the gas-phase dissociation NEtMe → NEt + CH3, parent molecule: ethylmethylaminyl radical by ωB97M-V//ωB97X-D3(BJ) (remark: not checked against measurements) => bond dissociation energy at 0 K 3.15 eV
gas-phase dissociation SnCp → Sn + Cp by B2GP-PLYP-D3(BJ)//ωB97X-D3(BJ) (remark: not checked against measurements; an atom's spin-orbit lowering may be too small) => bond dissociation energy at 0 K 2.53 eV
dissociation of InOI into InO and I in the gas phase by PBE0-D3(BJ)//ωB97X-D3(BJ) (remark: not checked against measurements) => bond dissociation energy at 0 K 2.16 eV
gas-phase dissociation AlMe(OEt) → AlMe + OEt by PBE0-D3(BJ)//ωB97X-D3(BJ) (remark: not checked against measurements; a structure keeps a stray imaginary mode) => bond dissociation energy at 0 K 3.29 eV
loss of CO from Ru(CO)4(OH2) to give Ru(CO)3(OH2) in the gas phase by B2GP-PLYP-D3(BJ)//ωB97X-D3(BJ) (remark: not checked against measurements) => bond dissociation energy at 0 K 1.05 eV
gas-phase dissociation IrCp(CO)(PMe3) → Ir(CO)(PMe3) + Cp by B2GP-PLYP-D3(BJ)//ωB97X-D3(BJ) (remark: not checked against measurements) => bond dissociation energy at 0 K 4.27 eV
gas-phase dissociation C6F14 → n-C3F7 + n-C3F7, parent molecule: perfluorohexane by ωB97M-V//ωB97X-D3(BJ) (remark: not checked against measurements) => bond dissociation energy at 0 K 3.65 eV
the gas-phase dissociation CH3CHF → CHF + CH3, parent molecule: 1-fluoroethyl radical by B2GP-PLYP-D3(BJ)//ωB97X-D3(BJ) (remark: not checked against measurements) => bond dissociation energy at 0 K 3.83 eV
the gas-phase dissociation ClO2F → ClOF + O by CCSD(T)//ωB97X-D3(BJ) (remark: not checked against measurements) => bond dissociation energy at 0 K 2.99 eV
the gas-phase dissociation Ir(NMe2)3 → Ir(NMe2)2 + NMe2 by r2SCAN-D4//ωB97X-D3(BJ) (remark: not checked against measurements) => bond dissociation energy at 0 K 2.90 eV
the gas-phase dissociation SeCl(NEtMe) → Se(NEtMe) + Cl by CCSD(T)//ωB97X-D3(BJ) (remark: not checked against measurements) => bond dissociation energy at 0 K 2.55 eV
the gas-phase dissociation InMe(NMe2) → InMe + NMe2 by r2SCAN-D4//ωB97X-D3(BJ) (remark: not checked against measurements) => bond dissociation energy at 0 K 1.06 eV